{"formula": "gas-phase dissociative ionization e⁻ + Cu(acac)(OH2) → Cu(OH2)⁺ + acac + 2 e⁻", "case": "acac: acetylacetonato", "xc": "r²SCAN-D4//ωB97X-D3(BJ)", "remark": "not checked against measurements", "thermochemical threshold energy at 0 K [eV]": 10.52}
{"formula": "gaseous MoEt⁻", "case": "quintet, anion of: ethylmolybdenum", "xc": "PBE0-D3(BJ)//ωB97X-D3(BJ)", "electronic energy of the septet relative to the quintet [eV]": 0.18}
{"formula": "theta-TaN", "sg": "P-6m2", "case": "B(i), in the lowest form on its migration path", "xc": "DFT-r2SCAN", "remark": "a rival form or path lies close; not checked against measurements", "relaxation volume [Å³]": 10.7}
{"formula": "amorphous SiO2 on β-Ga2O3(010)", "case": "Si atom (bonded to 4 O at 1.60 to 1.62 Å; 6.4 Å into the amorphous SiO2 from the interface) in a stack", "xc": "HSE06 ΔSCF", "remark": "atoms' shifts narrowly missed their lab check; one small model of the interface; the frozen core made Si's shifts 12% too large in test molecules", "core-level Si 2p binding-energy shift (relative to the mean line inside the amorphous SiO2) [eV]": -0.01}